Calculated properties

Si(100)-(2×1), with one H on each dimer atom, band of the bend of SiH bonded to three Si (2 modes per cell) at the reacting site before the step Si-H* + HfCl4 → Si-Cl* + HfHCl3, 1.2 nm² cell by PBEsol -> intensity-weighted band center in the harmonic approximation 582 1/cm
Ge(100)(2×1) with two H atoms per dimer (one on each Ge), etch step (*Ge)2(*GeH)GeH + HF(g) → (*Ge)2GeHF + *GeH2 (HF breaking the Ge-Ge dimer bond), 1.28 nm² supercell by transition-state theory on r2SCAN+rVV10 (remark: this method missed its lab check on barriers) -> log10 of the reaction rate per free site in s⁻¹ from the gas phase at 1 Torr and 25 °C -16.7, log10 of the reaction rate per free site in s⁻¹ from the gas phase at 1 Torr and 250 °C -8.0, log10 of the reaction rate per free site in s⁻¹ from the gas phase at 1 Torr and 600 °C -3.3, log₁₀ of the surface reaction rate constant k (s⁻¹) from the adsorbed state at 25 °C -10.7, log₁₀ of the surface reaction rate constant k (s⁻¹) from the adsorbed state at 250 °C -1.0
3C-carborundum, O substitutional on C (O_C), 3C polytype, charge +1, spin 1/2, about Td symmetry, nucleus: C with 4 Si at 1.88 to 1.89 Å, 3.59 Å from the atom with the most spin, mean of 6 alike by r2SCAN on HSE06 geometries (remark: the cell is far too small for this state) -> Voronoi spin population of the atom 0.003 electrons
the gas-phase oxidative addition Ir(acac)(CO)2 + N2H4 → Ir(acac)(NH2)2(CO)2, acac: acetylacetonate by ωB97X-D3(BJ) -> atomic charge of Ir in the first reactant from Hirshfeld population analysis 0.09 e, r_N–N (reacting bond, reactant 2) 1.42 Å, N-N Mayer bond order (reacting bond, second reactant) 1.08, Hirshfeld charge of the reacting N atom in the second reactant -0.23 e
gas-phase dissociative electron attachment e⁻ + ZrCp(NH2)2 → ZrCp(NH2) + NH2⁻ by r2SCAN-D4//ωB97X-D3(BJ) (remark: not checked against measurements) -> thermochemical threshold E_th(0 K) 3.61 eV
Be-alloyed rock-salt MgO containing 4 Be in place of Mg per 16 formula units, one quasi-random cell, (111) film clamped to the lattice of TiN, space group P1, pseudocubic axes a ≤ b ≤ c, single domain at 0 K and fixed strain by PBEsol (remark: not checked against measurements; for one orientation of the dopants; r2SCAN+rVV10 misses the rise in permittivity seen in real (Be,Mg)O films) -> large-signal out-of-plane permittivity over ±1 MV/cm 9.75, P(1 MV/cm) − P(0) along the film normal 0.77 μC cm⁻², capacitive energy density at 1 MV/cm (E ⊥ film plane) 0.39 J/cm³
bare Ru(0001), reaction Ru(tmm)(CO)3 → Ru(tmm)(CO)2* + CO* (Ru(tmm)(CO)3 = tricarbonyl(trimethylenemethane)ruthenium) at a full inhibitor layer of methanethiol (bound by MeSH → CH3S* + ½ H2; 6.3 per nm²), less one molecule per cell,, 1.57 nm² cell by optB88-vdW//r2SCAN+rVV10 (remark: not checked against measurements; the inhibitors move aside, over an unknown barrier; the top may be a constrained point on the way into the layer) -> saddle-point energy relative to the isolated reactants 0.77 eV, ΔE_TS, inhibited minus uninhibited surface, each at its best site 3.92 eV
hydroxylated monoclinic HfO2(-111), with 2.3 terminal OH and 2.3 bridging OH per nm², band of the symmetric Si-C stretch of CH3 bonded to Si (one mode per cell) at the reacting site after the step O-H* + SiMe3(NMe2) → O-SiMe3* + HNMe2, 1.3 nm² cell by rev-vdW-DF2 (remark: the product may have lower forms) -> average length of the bonds undergoing the stretching vibration 1.877 Å
zinc-blende boron nitride, N self-interstitial (N_i), charge 0, spin 1/2, about D2 symmetry, nucleus: B with 4 N at 1.54 to 1.58 Å, 2.5 Å from the atom with the most spin, mean of 4 alike by r2SCAN on HSE06 geometries -> ¹¹B quadrupolar coupling constant C_Q -0.26 MHz, Voronoi spin population of the atom 0.000 electrons
cluster of 6 Cu atoms on W(110), unreacted with the surface by r2SCAN+rVV10 (remark: this method missed its lab check) -> energy of the heaped or upright form less the flat-lying form 1.07 eV
a-In-Zn-O (In:Zn = 2:1) containing an O_i defect, at a site where it rests at charge 0 as a peroxide ion, with O bonded to Zn at 2.03 Å, In at 2.18 Å, Zn at 2.44 Å, and O bonded to Zn at 2.09 Å, In at 2.28 Å, In at 2.56 Å by r2SCAN (remark: a learned potential made the glass; not checked against measurements, and a related check on crystals missed; a single hole may be bound too weakly; one site in one model) -> (0/1−) charge transition level below the CBM 0.00 eV, (1−/2−) charge transition level below the CBM 0.56 eV, (0/1−) charge transition level above the VBM 0.94 eV, (1−/2−) charge transition level above the VBM 0.38 eV
PSG with a 1:8 P:Si atomic ratio (modeled as Si32P4O74), one H2O molecule, static geometry at the minimum-energy site of one simulation cell, centre 2.53 Å from the closest atom of the guest-free glass, closest contact H···O = 1.72 Å by r2SCAN+rVV10 (remark: the glass is a bond-switching model) -> molecular Bader charge -0.01 e, r_max (longest bond in the molecule) 0.979 Å, Δr_max of the host atoms 0.16 Å, strain energy stored in the glass 0.13 eV
Sc in P63/mmc, slip by 1/3[-1-123] on (11-22) by LDA on r2SCAN geometries (remark: not checked against measurements) -> γ_usf, relaxed parallel as well as perpendicular to the slip plane 677 mJ/m²
α-Al2O3 in R-3c, interstitial Cu by r2SCAN (remark: this charge state isn't settled) -> net atomic charge of Cu from Bader analysis, defect charge state +3 1.34 e, net atomic charge of Cu from Bader analysis, defect charge state +2 1.07 e, net atomic charge of Cu from Bader analysis, defect charge state +1 0.55 e, net atomic charge of Cu from Bader analysis, defect charge state -1 -0.74 e
wurtzite-phase GaN (0001) layer between two grounded Co (0001) contacts, 8 cation planes thick, hcp Co strained to fit the film, abrupt single-domain model by PBEsol on r2SCAN+rVV10 geometries (remark: not checked against measurements; an electrode reconstructed) -> E_⊥ in the film (normal to the film plane, negative if opposing P) 2.4 MV/cm
the reaction Me-amd* → CH3NC(CH3)NCH2* + H* on Al-terminated θ-CuAl2(001), Me-amd: N,N'-dimethylacetamidinate by optB88-vdW//rev-vdW-DF2 (remark: not checked against measurements) -> reaction energy at infinite separation of the adsorbed species 0.15 eV
one Cs atom on free-standing graphene with a six-atom hole (one ring) whose 6 rim atoms are replaced by O by RPBE on r2SCAN+rVV10 geometries (remark: the same calculation in r2SCAN+rVV10 missed its lab check) -> E_bind at the most favourable binding site, free-atom reference, positive when bound 1.50 eV, E_TS − E_free atom for penetration through the sheet -0.94 eV, most favourable site energy, adatom on the perfect sheet taken as zero -0.40 eV, transition-state energy for passing through the sheet, relative to an adatom on the pristine sheet 0.15 eV
H2S on a chlorinated rutile TiO2(110) slab with 2.6 terminal and 2.6 bridging Cl per square nanometre, adsorbed as the whole molecule, 0.87 per square nanometre by HSE06-D3//r2SCAN+rVV10 (remark: not checked against measurements; depends on the slab's thickness) -> adsorption energy (negative if bound) -1.02 eV
SiO2 on Si(001), O vacancy (charge 0; 3.9 Å into the amorphous SiO2 from the interface; nearest its centre are Si at 1.2 Å, Si at 1.2 Å and O at 2.4 Å) in a stack by PBEsol on HSE06 geometries (remark: atoms' shifts narrowly missed their lab check; one small model of the interface) -> initial-state Si 2p core-level shift (CLS) in binding energy due to the defect for a single atom at 4.0 Å from its centre (higher in value of 2 inequivalent sites there) 0.08 eV
gallium mononitride, vacancy–Fe complex (V_N–Fe_Ga), charge +1, spin 5/2, about Cs symmetry, nucleus: Ga with 4 N at 1.94 to 1.96 Å, 3.19 Å from the atom with the most spin, mean of 2 alike by HSE06 (remark: the isotropic part lacks core polarization) -> smallest-magnitude principal value of the ⁶⁹Ga hyperfine tensor 6.09 MHz, ⁶⁹Ga A-tensor eigenvalue of intermediate magnitude 6.74 MHz, ⁶⁹Ga principal hyperfine coupling constant (largest in magnitude) 10.1 MHz
H in place of one Ni atom 4.2 Å below the Al/Ni-terminated NiAl(110) surface, H sits at the side of the vacancy, whose formation is included by RPBE on rescaled rev-vdW-DF2 geometries (remark: the same calculation in rev-vdW-DF2 missed its lab check on pure metals) -> substitution energy (H taken from gaseous ½ H2, Ni returned to ferromagnetic solid Ni) 1.53 eV
amorphous In-Ga-Zn oxide (In:Ga:Zn = 3:2:1), O atom (bonded to 1 In and 2 Ga at 1.83 to 2.24 Å), defect-free, quenched sample 1 by HSE06 on r2SCAN geometries (remark: such values missed their lab check; a learned potential made the glass) -> ¹⁷O C_Q 4.38 MHz
gas-phase reaction IrCl3 → IrCl2 + Cl by a collision-limit estimate on ωB97M(2)//PBE0-D3(BJ) (remark: not checked against measurements; spin-orbit coupling is treated only roughly) -> maximum possible log10 k∞ at 200 °C, k∞ in s⁻¹ -11.9, maximum possible log10 k∞ at 300 °C, k∞ in s⁻¹ -7.2, maximum possible log10 k∞ at 400 °C, k∞ in s⁻¹ -3.9
4H-SiC with a nitrided SiO2 dielectric on its polar faces, O atom (bonded to 2 Si at 1.64 to 1.67 Å with an angle of 122°; 4.5 Å from the defect's centre; 0.9 Å into the amorphous SiO2 from the interface at the Si face (0001) of 4H-SiC) at an O vacancy (charge 0; 3.0 Å into the amorphous SiO2 from the interface at the Si face (0001) of 4H-SiC) in a stack by r2SCAN ΔSCF on HSE06 geometries (remark: atoms' shifts narrowly missed their lab check; one small model of the interface) -> O 1s binding energy shift relative to the average inside the defect-free amorphous SiO2 -0.67 eV